First-principles data

According to DFT (r2SCAN), Mn4Al5Bi (P4/nmm) has an E_f of -0.2 eV/atom.
At the HSE06+D3 level, BiInF6 (R-3) shows a computed VBM–CBM gap of 5.8 eV.
According to DFT (r2SCAN), Sr3Mg4Si4 (I4/mmm) has a magnetization M of 0.0 Bohr magnetons per atom.
At the DFT (r2SCAN) level, Fe2AlB2 (P4/mbm) shows a formation energy of the most stable exchange antisite pair of 2.25 eV.